Compound	Space group	System	Functional	Remark	Spin-up minus spin-down electron count in the atom's Voronoi cell [electrons]
orthorhombic HfO2	Pca21	tantalum–carbon defect pair (Ta_{Hf}–C_{O}), charge 0, spin 1/2, on the O site with 3 Hf at a mean 2.10 Å, about C1 symmetry, nucleus: Ta with 1 C at 1.96 Å and 6 O at 2.04 to 2.25 Å, part of the defect, 1.96 Å from the atom with the most spin	PBEsol on HSE06 geometries	this charge is never the stable one; the electron may be partly the host's own	0.081